Calculated properties

Calculations on monoclinic Pt2Pd2Sn (C2/m) with r²SCAN yield a computed band gap of 0.00 eV.